First-principles data

clean anatase TiO2(101), surface Ti atom (bonded to 5 O, and to O of the adsorbate; 0.7 Å below the adsorbate-free surface's top heavy atom) beside intact adsorbed EtOH, adsorption density 0.86 nm⁻² / r²SCAN+rVV10 / Ti-O bond length (min): 1.82 angstrom / maximum Ti–O bond length: 2.07 angstrom / Ti(surface)-O(adsorbate) bond distance: 2.21 angstrom